Simulation summary

[HSE06] RuIr₂Co₂, (0001)-cut slab, thickness ≈ 10 Å, indices referred to the ordered cell, Ag substituted for the outermost Ir: mean density of states in a window of roughly ±0.2 eV centred on EF = 0.351 states/eV per atom, spin polarisation of the electronic states near the Fermi level = -16.62 %, maximum local spin moment = 2.109 μB
[GAM] La₃As₂S (Immm, #71): mean density of states in a window of roughly ±0.2 eV centred on EF = 0.696 states/eV per atom
[r2SCAN] Pd₄Te(001) slab (P4̄2₁c, #114), 8.6 Å thin film: mean density of states in a window of roughly ±0.2 eV centred on EF = 0.757 states/eV per atom
[r2SCAN] Fe₄Rh₅Zn(110) slab (P4/mmm, #123), 8.4 Å thin film: mean density of states in a window of roughly ±0.2 eV centred on EF = 0.437 states/eV per atom, spin polarisation of the electronic states near the Fermi level = -43.65 %, maximum local spin moment = 3.488 μB
[HSE06] Sr₆MgAg(100) slab (I4/mmm, #139), 11.4 Å thin film (remark: doubtful): mean density of states in a window of roughly ±0.2 eV centred on EF = 0.939 states/eV per atom
[r2SCAN] SmTiGe (I4/mmm), (100) surface, 4.0 Å film (remark: doubtful: the cell isn't fully relaxed): mean density of states in a window of roughly ±0.2 eV centred on EF = 1.348 states/eV per atom, spin polarisation of the electronic states near the Fermi level = 76.28 %, maximum local spin moment = 5.731 μB
[HSEsol] Fe₂Co₂Ni(100) slab (I4mm, #107), 7.4 Å thin film (remark: doubtful: the run may have ended in a false, metastable or unconverged electronic or spin state): mean density of states in a window of roughly ±0.2 eV centred on EF = 0.339 states/eV per atom, spin polarisation of the electronic states near the Fermi level = -33.29 %, maximum local spin moment = 3.244 μB
[vdW-DF-C09] MgLa₂Cu₂ (P4/mbm, #127): mean density of states in a window of roughly ±0.2 eV centred on EF = 0.937 states/eV per atom
[PBEsol] LaRhPdGa₂(100) slab (P4/nmm, #129), 8.7 Å thin film: mean density of states in a window of roughly ±0.2 eV centred on EF = 0.751 states/eV per atom
[N12] anti-rutile Ti₂N(101) slab, 7.7 Å thin film: mean density of states in a window of roughly ±0.2 eV centred on EF = 1.168 states/eV per atom
[LDA] UBi2 (P4/nmm) (remark: not the ground state): mean density of states in a window of roughly ±0.2 eV centred on EF = 3.303 states/eV per atom, spin polarisation of the electronic states near the Fermi level = 85.30 %, maximum local spin moment = 1.903 μB; vs experiment: ordered moment = 2.1 μB (Cu2Sb type, for U, neutron diffraction)
[vdW-DF3-opt2] Ni3Cu5In4 (P-3m1), (10-10) surface, 7.4 Å film: mean density of states in a window of roughly ±0.2 eV centred on EF = 0.567 states/eV per atom
[HSE06] AgInSn₃ (C2/m, #12): mean density of states in a window of roughly ±0.2 eV centred on EF = 0.409 states/eV per atom
[HSE06] Sc2TiZn3 (P4/mmm), (110) surface, 13.7 Å film: mean density of states in a window of roughly ±0.2 eV centred on EF = 0.725 states/eV per atom
[PBEsol+U] YZrAs, (100) film, about 8 Å thick (on the ordered crystal's own axes): mean density of states in a window of roughly ±0.2 eV centred on EF = 1.212 states/eV per atom
[HSE12s] Ti₃W₄(0001) slab (R3̄m, #166), 19.0 Å thin film: mean density of states in a window of roughly ±0.2 eV centred on EF = 0.491 states/eV per atom